DFT results

crystal, space group, case, functional, remark, result
"SiOₓ glass (x = 1.75, simulated as Si40O70)", -, "reaction Si-O + HF → Si-F + H-O of one molecule with one Si-O bond, attack on Si bonded to 4 O, cleaving one typical 1.62 Å bond to O that bridges 2 Si at 135°", rev-vdW-DF2 on r²SCAN+rVV10 geometries, not checked against measurements; the glass is a bond-switching model, relative energy ΔE of the reactant complex (free gas + empty glass = 0) -0.40 eV
titanium(III) nitride, Fm-3m, "Ni diffusing by the vacancy mechanism, on the N sublattice, in a pair with one N vacancy", PBEsol on r²SCAN geometries, not checked against measurements; activation energies built on it missed their lab check, "migration energy for three-dimensional diffusion 2.72 eV; highest saddle-point energy for solute jumps, relative to the most stable solute–vacancy pair 1.45 eV"
the gas-phase dissociative ionization e⁻ + WCl5(C2H4) → WCl5 + C2H4⁺ + 2 e⁻, -, -, ωB97M-V//ωB97X-D3(BJ), not checked against measurements, 0 K thermochemical threshold energy 10.57 eV
borophosphosilicate glass with three B and two P to 14 Si (modelled as Si28B6P4O75), -, "one CH4 molecule, at one cell's bottleneck, in a ring of 5 Si, 1 B, 1 P and 7 O atoms, centred 1.93 Å from the nearest atom of the undisturbed glass, closest contact H to O 2.10 Å, at the transition state", r²SCAN+rVV10, the glass is a bond-switching model, net molecular charge (Bader) 0.00 e; r_max (longest bond in the molecule) 1.087 angstrom; Δr_max of the host atoms 0.79 angstrom; strain energy stored in the glass 0.65 eV